Compound & Space group & Method & Result \\
\hline
monoclinic La$_4$Ga$_2$Ge$_5$ & P2/m, No. 10 & r²SCAN & formation energy per atom -0.83 eV atom⁻¹ \\
tetragonal TiRu$_4$Sn$_3$ & I4/mmm, No. 139 & r²SCAN & product of resistivity and electron mean free path along the least favourable axis 77.7 ×10⁻¹⁶ Ω m² \\
monoclinic W$_2$MoAl$_4$Ge$_2$ & C2, No. 5 & r²SCAN & N(E$_F$) 0.29 per eV per atom \\
BaLaScO4 & I4mm & r²SCAN & energy above the ground-state hull 47 meV per atom; cohesive energy 6.56 eV atom⁻¹; crystal density 5.96 g/cm3 \\
Mg2MnMoO6 & P1 & r²SCAN+U & mean local plus induced spin moment per Mn atom 4 Bohr magnetons; mean local plus induced spin moment per Mo atom 1 Bohr magnetons \\
monoclinic C$_2$H$_3$CuO$_2$ & P2$_1$/m, No. 11 & r²SCAN+rVV10 shifted to the HSE06 gap & E$_{onset}$ (direct absorption, α = 1/μm) 3.35 eV; calculated absorption onset energy minus bandgap 0.58 eV; E$_{onset}$ (direct absorption, α = 10/μm) 3.82 eV; coefficient of direct absorption for 589 nm light 0.00 per μm; theoretical maximum power conversion efficiency of a 0.5 μm thick solar cell from direct absorption 1.6 % \\
tetragonal Zn$_8$In & I4/mmm, No. 139 & r²SCAN & unscreened Drude plasma energy 11.12 eV; minimum unscreened ħω_p over polarizations 11.05 eV; lowest plasmon energy ħω_pl 11.85 eV; plasmonic quality factor −ε$_1$/ε$_2$ at 633 nm 9.9; solar-weighted absorptance of an optically thick sample 8 %; luminous transmittance T$_{lum}$ for a 10 nm thin film 26 % \\
orthorhombic CaAuSi & Pnma, No. 62 & r²SCAN & volume-normalised absorption cross-section of a small spherical particle in water over 400–700 nm 15 μm²/μm³; volume-normalised absorption cross-section of a small spherical particle in water over 700–1350 nm 8.2 μm²/μm³ \\